First-principles data

ScPdNiGa (space group F$\bar{4}$3m)
functional: PBEsol
C$_{44}$: 57.05 GPa
ν (Hill average): 0.382
polycrystalline longitudinal sound velocity: 4.949 km/s
polycrystalline transverse sound velocity: 2.163 km/s
Debye temperature from elastic constants: 298.3 K

CrCo3 (space group I4/mmm)
functional: SevenNet-0 (machine-learned potential)
C$_{44}$: 95.56 GPa
ν (Hill average): 0.362
polycrystalline longitudinal sound velocity: 5.280 km/s
polycrystalline transverse sound velocity: 2.455 km/s
Debye temperature from elastic constants: 373.3 K

Sc$_{2}$N (space group R$\bar{3}$m)
functional: SevenNet-0 (machine-learned potential)
C$_{44}$: 25.83 GPa
ν (Hill average): 0.357
polycrystalline longitudinal sound velocity: 7.843 km/s
polycrystalline transverse sound velocity: 3.703 km/s
Debye temperature from elastic constants: 490.2 K

Zr$_{2}$MoAu (space group P4/mmm)
functional: PET-OMAD-S (machine-learned potential)
C$_{44}$: 47.03 GPa
ν (Hill average): 0.366
polycrystalline longitudinal sound velocity: 4.298 km/s
polycrystalline transverse sound velocity: 1.976 km/s
Debye temperature from elastic constants: 249.7 K